compound	symmetry	case	method	result
ClMoO<sub>5</sub>PRb	No. 129	-	r2SCAN+U	total magnetic moment per atom 0.00 μ_B/atom
CdO<sub>6</sub>Sr<sub>2</sub>W	No. 14	electrons	HSE06+SOC	Seebeck coefficient at 300 K and a carrier concentration of 1e+18 cm⁻³ -620 uV/K; Seebeck coefficient at 300 K and a carrier concentration of 1e+19 cm⁻³ -424 uV/K; Seebeck coefficient at 300 K and a carrier concentration of 1e+20 cm⁻³ -245 uV/K; Seebeck coefficient at 300 K and a carrier concentration of 1e+21 cm⁻³ -118 uV/K